First-principles data

Crystal; Symmetry; Case; Method; E_g of the adopted band structure in HSE06 with spin-orbit interaction [eV]
zinc-blende gallium monoarsenide; -; temperature: 300, bands: hse06, carriers: electrons, doping: 19; r2SCAN's bands fitted to HSE06's (with spin-orbit coupling); 1.20
zinc-blende cadmium monosulfide; F4̄3m, #216; -; r2SCAN's bands fitted to HSE06's (with spin-orbit coupling); 2.08